{"compound": "hydroxylated monoclinic ZrO2(001), with 7.5 bridging OH per nm²", "system": "Cl atom (in AlCl2; bonded to Al, and to Zr of the surface; accepting an H bond from O) of the adsorbed product of the step O-H* + AlCl3 → O-AlCl2* + HCl, coverage 0.93 per nm²", "method": "r2SCAN on r2SCAN+rVV10 geometries", "remark": "the product may have lower forms", "initial-state Bader charge of Cl (no core hole) [e]": -0.78, "final-state partial charge on Cl from Bader analysis, including the charge of the core hole [e]": -0.01, "adsorbate Bader electron gain in the core-hole state (overstates charge transfer)": 0.20}